DFT results

Cs3Au3Bi2 (space group R-3m) by DD-r2SCANH with spin-orbit coupling -> smallest vertical gap relative to the band gap Eg, both from DD-r2SCANH 0.49 eV